First-principles data

bare Cu(111), reaction tBuCOOH → C5H9O2* + H* (by C-H scission; tBuCOOH = pivalic acid), 0.88 nm² cell, gas at 10 Pa by transition-state theory on rev-vdW-DF2//r²SCAN+rVV10 (remark: this method missed its lab check on sticking probabilities; assumes that the H is carried off; with estimated vibrations) → common logarithm of the net per-site reaction rate in s⁻¹ at 150 °C, competition from other reactions ignored -11.4, common logarithm of the net per-site reaction rate in s⁻¹ at 250 °C, competition from other reactions ignored -9.2, common logarithm of the net per-site reaction rate in s⁻¹ at 350 °C, competition from other reactions ignored -7.7, common logarithm of the net per-site reaction rate in s⁻¹ at 450 °C, competition from other reactions ignored -6.5
clean tungsten (110) surface, reaction AlMe3 → AlMe2* + Me* (AlMe3 = trimethylaluminium) at a full inhibitor layer of butanethiol (bound by BuSH → C4H9* + S* + ½ H2; 2.7 per nm²), less one molecule per cell,, 1.48 nm² supercell, gas pressure 10 Pa by transition-state theory on optB88-vdW//r²SCAN+rVV10 (remark: not checked against measurements; from a constrained structure, not a true saddle; the product can fall back, so it assumes a further step that takes 1 s; with estimated vibrations) → common logarithm of the net per-site reaction rate in s⁻¹ at 150 °C, competition from other reactions ignored 2.9, common logarithm of the net per-site reaction rate in s⁻¹ at 250 °C, competition from other reactions ignored 2.2, common logarithm of the net per-site reaction rate in s⁻¹ at 350 °C, competition from other reactions ignored -0.2
clean ruthenium (0001) surface, reaction [C4H10O3P]H* + HfCp(NMe2)3 → [C4H10O3P]Hf(C5H5)(NMe2)2* + HNMe2 (HfCp(NMe2)3 = (cyclopentadienyl)tris(dimethylamido)hafnium) at a full inhibitor layer of butylphosphonic acid (bound by BuPO3H2 → PC4H10O3* + ½ H2; 5.7 per nm²), 1.57 nm² supercell, gas pressure 10 Pa by transition-state theory on r²SCAN+rVV10 (remark: not checked against measurements; from a constrained structure, not a true saddle; its electronic state is in doubt; the final products' energy is unknown; the reference layer relaxed to a lower form; with estimated vibrations) → common logarithm of the net per-site reaction rate in s⁻¹ at 150 °C, competition from other reactions ignored -71.7, common logarithm of the net per-site reaction rate in s⁻¹ at 250 °C, competition from other reactions ignored -59.3, common logarithm of the net per-site reaction rate in s⁻¹ at 350 °C, competition from other reactions ignored -50.9
amorphous Si3N4 with 4.3 NH2 and 4.3 NH per nm², reaction [CH3O3S]* + Mo(CO)6 → [CH3O3S]Mo(CO)5* + CO at a full inhibitor layer of methanesulfonic acid (bound by MeSO3H + NH2* → CH3SO3* + NH3; 3.4 per nm²), less one molecule per cell,, 1.16 nm² cell, gas at 10 Pa by transition-state theory on rev-vdW-DF2//r²SCAN+rVV10 (remark: not checked against measurements; its edge-sharing tetrahedra may be unusually reactive; one patch of a glass that a learned potential made; the slab has a lower form; with estimated vibrations) → common logarithm of the net per-site reaction rate in s⁻¹ at 150 °C, competition from other reactions ignored -13.3, common logarithm of the net per-site reaction rate in s⁻¹ at 250 °C, competition from other reactions ignored -10.7, common logarithm of the net per-site reaction rate in s⁻¹ at 350 °C, competition from other reactions ignored -9.0
amorphous HfO2 with 6.7 OH per nm², reaction O-H* + Hf(NMe2)4 → O-Hf(NMe2)3* + HNMe2 (Hf(NMe2)4 = tetrakis(dimethylamido)hafnium) at a full inhibitor layer of iodoethane (bound by EtI → C2H5* + I*; 1.7 per nm²), less one molecule per cell,, 1.19 nm² cell, gas at 10 Pa by transition-state theory on optB88-vdW//r²SCAN+rVV10 (remark: not checked against measurements; one patch of a glass that a learned potential made; other bonds change too; with estimated vibrations) → common logarithm of the net per-site reaction rate in s⁻¹ at 150 °C, competition from other reactions ignored 4.1, common logarithm of the net per-site reaction rate in s⁻¹ at 250 °C, competition from other reactions ignored 4.1, common logarithm of the net per-site reaction rate in s⁻¹ at 350 °C, competition from other reactions ignored 3.3
amorphous Al2O3 with 7.2 OH per nm², reaction O-H* + SiMe2(tBu)(NMe2) → O-SiMe2(tBu)* + HNMe2 (SiMe2(tBu)(NMe2) = (tert-butyl)(dimethylamino)dimethylsilane), 1.11 nm² cell, gas at 10 Pa by transition-state theory on optB88-vdW//r²SCAN+rVV10 (remark: r2SCAN+rVV10 missed its lab check on sticking probabilities; one patch of a glass that a learned potential made; the saddle may be that of another motion; the slab has a lower form) → common logarithm of the net per-site reaction rate in s⁻¹ at 150 °C, competition from other reactions ignored -5.5, common logarithm of the net per-site reaction rate in s⁻¹ at 250 °C, competition from other reactions ignored -5.2, common logarithm of the net per-site reaction rate in s⁻¹ at 350 °C, competition from other reactions ignored -5.0, common logarithm of the net per-site reaction rate in s⁻¹ at 450 °C, competition from other reactions ignored -4.8
amorphous SiO2 with 4.1 OH per nm², reaction O-H* + HfCl4 → O-HfCl3* + HCl at a full inhibitor layer of butyl(dimethylamino)dimethylsilane (bound by SiMe2(nBu)(NMe2) + H* → SiC6H15* + C2H7N; 2.1 per nm²), less one molecule per cell,, 1.45 nm² cell, gas at 10 Pa by transition-state theory on ωB97M-V//r²SCAN+rVV10 (remark: not checked against measurements; one patch of a glass that a learned potential made; the slab has a lower form; with estimated vibrations) → common logarithm of the net per-site reaction rate in s⁻¹ at 150 °C, competition from other reactions ignored 3.4, common logarithm of the net per-site reaction rate in s⁻¹ at 250 °C, competition from other reactions ignored 2.7, common logarithm of the net per-site reaction rate in s⁻¹ at 350 °C, competition from other reactions ignored 2.1
OH-terminated a-WO3 (4.1 OH/nm²) as a model for tungsten native oxide, reaction O-H* + Ru(tmm)(CO)3 → O-Ru(CO)3(tmm·H)* (Ru(tmm)(CO)3 = tricarbonyl(trimethylenemethane)ruthenium) at a full inhibitor layer of (dimethylamino)trimethylsilane (bound by SiMe3(NMe2) + H* → SiC3H9* + C2H7N; 2.7 per nm²), less one molecule per cell,, 1.46 nm² supercell, gas pressure 10 Pa by transition-state theory on optB88-vdW//r²SCAN+rVV10 (remark: not checked against measurements; a higher saddle may lie on the way; no saddle was found; one patch of a glass that a learned potential made; the product can fall back, so it assumes a further step that takes 1 s; the products lie above the transition state; with estimated vibrations) → common logarithm of the net per-site reaction rate in s⁻¹ at 150 °C, competition from other reactions ignored -27.0, common logarithm of the net per-site reaction rate in s⁻¹ at 250 °C, competition from other reactions ignored -24.5, common logarithm of the net per-site reaction rate in s⁻¹ at 350 °C, competition from other reactions ignored -22.8
clean molybdenum (110) surface, reaction Mo(NMe2)4 → C8H23MoN4* + H* (by C-H scission; Mo(NMe2)4 = tetrakis(dimethylamido)molybdenum) at a full inhibitor layer of butanethiol (bound by BuSH → C4H9S* + ½ H2; 5.9 per nm²), 1.54 nm² supercell, gas pressure 10 Pa by transition-state theory on r²SCAN+rVV10 (remark: not checked against measurements; a structure isn't fully relaxed; from a constrained structure, not a true saddle; its electronic state is in doubt; the final products' energy is unknown; the inhibitors move aside, over an unknown barrier; with estimated vibrations) → common logarithm of the net per-site reaction rate in s⁻¹ at 150 °C, competition from other reactions ignored -78.9, common logarithm of the net per-site reaction rate in s⁻¹ at 250 °C, competition from other reactions ignored -64.9, common logarithm of the net per-site reaction rate in s⁻¹ at 350 °C, competition from other reactions ignored -55.3
silicon (100) surface, 2×1 dimer reconstruction, with one hydrogen atom on each dimer atom, reaction Si-H* + SiHCl3 → Si-Cl* + SiH2Cl2, 1.18 nm² supercell, gas pressure 10 Pa by transition-state theory on rev-vdW-DF2//r²SCAN+rVV10 (remark: this method missed its lab check on sticking probabilities) → common logarithm of the net per-site reaction rate in s⁻¹ at 150 °C, competition from other reactions ignored -14.0, common logarithm of the net per-site reaction rate in s⁻¹ at 250 °C, competition from other reactions ignored -11.3, common logarithm of the net per-site reaction rate in s⁻¹ at 350 °C, competition from other reactions ignored -9.3, common logarithm of the net per-site reaction rate in s⁻¹ at 450 °C, competition from other reactions ignored -7.9
hydroxylated m-ZrO2(-111) surface (4.5 bridging OH/nm²), reaction O-H* + Ru(tmm)(CO)3 → O-Ru(CO)3(tmm·H)* (Ru(tmm)(CO)3 = tricarbonyl(trimethylenemethane)ruthenium) at a full inhibitor layer of butylphosphonic acid (bound by BuPO3H2 + OH* → PC4H10O3* + H2O; 4.5 per nm²), 1.33 nm² supercell, gas pressure 10 Pa by transition-state theory on HSE06-D3(BJ)//r²SCAN+rVV10 (remark: not checked against measurements; a structure isn't fully relaxed; from a constrained structure, not a true saddle; other bonds change too; the final products' energy is unknown; the reference layer relaxed to a lower form; with estimated vibrations) → common logarithm of the net per-site reaction rate in s⁻¹ at 150 °C, competition from other reactions ignored -80.7, common logarithm of the net per-site reaction rate in s⁻¹ at 250 °C, competition from other reactions ignored -65.3, common logarithm of the net per-site reaction rate in s⁻¹ at 350 °C, competition from other reactions ignored -54.9
bare C54-TiSi2(001), reaction Ru(tmm)(CO)3 → Ru(CO)3* + tmm* (Ru(tmm)(CO)3 = tricarbonyl(trimethylenemethane)ruthenium), 1.57 nm² cell, gas at 10 Pa by transition-state theory on optB88-vdW//r²SCAN+rVV10 (remark: r2SCAN+rVV10 missed its lab check on sticking probabilities; from a constrained structure, not a true saddle; the slab has a lower form; with estimated vibrations) → common logarithm of the net per-site reaction rate in s⁻¹ at 150 °C, competition from other reactions ignored 4.2, common logarithm of the net per-site reaction rate in s⁻¹ at 250 °C, competition from other reactions ignored 4.2, common logarithm of the net per-site reaction rate in s⁻¹ at 350 °C, competition from other reactions ignored 4.1, common logarithm of the net per-site reaction rate in s⁻¹ at 450 °C, competition from other reactions ignored 4.1
amorphous Ta2O5 with 4.7 OH per 100 Å² of surface, reaction [C4H9S]* + Ru(tmm)(CO)3 → [C4H9S]Ru(tmm)(CO)2* + CO (Ru(tmm)(CO)3 = tricarbonyl(trimethylenemethane)ruthenium) at a full inhibitor layer of butanethiol (bound by BuSH + OH* → C4H9S* + H2O; 3.1 per nm²), less one molecule per cell,, 1.27 nm² supercell, gas pressure 10 Pa by transition-state theory on HSE06-D3(BJ)//r²SCAN+rVV10 (remark: not checked against measurements; an unconfirmed saddle; one patch of a glass that a learned potential made; the slab has a lower form; with estimated vibrations) → common logarithm of the net per-site reaction rate in s⁻¹ at 150 °C, competition from other reactions ignored -14.4, common logarithm of the net per-site reaction rate in s⁻¹ at 250 °C, competition from other reactions ignored -11.9, common logarithm of the net per-site reaction rate in s⁻¹ at 350 °C, competition from other reactions ignored -10.2
bare TiN(100) surface, reaction Ru(EtCp)(dmpd) → Ru(EtCp)* + dmpd* (Ru(EtCp)(dmpd) = (2,4-dimethylpentadienyl)(ethylcyclopentadienyl)ruthenium) at a full inhibitor layer of acetic acid (bound by AcOH → C2H3O2* + ½ H2; 5.6 per nm²), 1.78 nm² supercell, gas pressure 10 Pa by transition-state theory on r²SCAN+rVV10 (remark: not checked against measurements; from a constrained structure, not a true saddle; its electronic state is in doubt; the final products' energy is unknown; with estimated vibrations) → common logarithm of the net per-site reaction rate in s⁻¹ at 150 °C, competition from other reactions ignored -80.1, common logarithm of the net per-site reaction rate in s⁻¹ at 250 °C, competition from other reactions ignored -65.1, common logarithm of the net per-site reaction rate in s⁻¹ at 350 °C, competition from other reactions ignored -54.8